{"compound": "SiO2(101) surface in the α-cristobalite phase with a silanol number of 4.9 OH/nm² (single silanols)", "system": "etch step (*O)3Hf(OH) + HF(g) → (*O)3HfF + H2O(g) (HF replacing OH; Hf in place of the reacting Si atom), lateral cell size: 1.63 nm²", "method": "r2SCAN+rVV10", "energy of the highest occupied state of the initial slab, referenced to vacuum [eV]": -8.21, "vacuum-referenced lowest unoccupied eigenvalue of the slab prior to the step [eV]": -1.62, "position of the slab's highest occupied electronic level after the step and loss of any gaseous product (vacuum level set to zero) [eV]": -8.24, "vacuum-referenced energy of the slab's lowest unoccupied state after reaction and desorption of any volatile product [eV]": -1.60}
{"compound": "amorphous InGaZnO4 with 6.9 OH per nm²", "system": "etch step *In + *OH + HF(g) + NH3(g) → *In-F + H2O(g) + NH3(g) (HF turning OH into H2O, with NH3 as the proton's relay, with its F going to In), 1.16 nm² cell", "method": "r2SCAN+rVV10", "remark": "not checked against measurements; one patch of a glass that a learned potential made; other bonds change too; the surface is metastable, as it has a lower form", "ΔE (separated reactants → separated products) [eV]": -0.23}